Simulation summary

r2SCAN gives Y8C3OS3 (R-3m) a bulk modulus of 105 GPa.
r2SCAN gives LaFe2SiP (I4mm) a bulk modulus of 94 GPa.
r2SCAN predicts that the Sc-Zr-Zn compound ScZr$_2$Zn$_5$ (#139) has a bulk modulus of 101 GPa.
r2SCAN predicts that the Mg-Rh-Au compound Mg$_3$Rh$_2$Au (#123) has a bulk modulus of 116 GPa.
r2SCAN gives MgCoSi2 (Cmcm) a bulk modulus of 117 GPa.
r2SCAN predicts that the Ti-Fe-Rh compound Ti$_3$Fe$_2$Rh (#123) has a bulk modulus of 156 GPa.
r²SCAN+rVV10 gives Ba2SnSbAs (P21/m) a bulk modulus of 31 GPa.
r2SCAN gives the Mg-Pd-Au compound Mg$_3$Pd$_3$Au$_2$ (#47) a bulk modulus of 119 GPa.
r2SCAN gives Sc6Ge2SbTe3 (C2/m) a bulk modulus of 70 GPa.
r2SCAN gives the Mg-Ni-Al compound MgNiAl$_3$ (#11) a bulk modulus of 87 GPa.
r2SCAN gives lanthanum rhodium germanide (LaRh$_6$Ge$_4$) (#187) a bulk modulus of 190 GPa.
r2SCAN predicts that nickel zinc germanide (Ni$_2$ZnGe$_2$) (#164) has a bulk modulus of 138 GPa.
r2SCAN gives the Ba-Al compound BaAl$_2$ (#74) a bulk modulus of 38 GPa.
r2SCAN predicts that Mg$_2$SeTe (#166) has a bulk modulus of 57 GPa.
r2SCAN gives LaPdAg4 (F-43m) a bulk modulus of 94 GPa.
r2SCAN predicts that antiperovskite Mg3AsN (Pm-3m) has a bulk modulus of 95 GPa.
r2SCAN predicts that MoCr3 (Fm-3m) has a bulk modulus of 150 GPa.
r2SCAN predicts that Pd5InS (P4/mmm) has a bulk modulus of 155 GPa.
r2SCAN gives yttrium platinum indium germanide (Y$_3$PtIn$_3$Ge$_2$) (#189) a bulk modulus of 84 GPa.
r2SCAN gives V2SnC MAX phase (P63/mmc) a bulk modulus of 138 GPa.
r2SCAN gives Mg23Al30 (R-3) a bulk modulus of 62 GPa.
r2SCAN gives the Sc-Fe-Sn compound ScFe$_6$Sn$_6$ (#191) a bulk modulus of 107 GPa.
r2SCAN gives sodium gadolinium oxide (NaGdO$_2$) (#141) a bulk modulus of 100 GPa.
r2SCAN gives LaInB12 (Fm-3m) a bulk modulus of 153 GPa.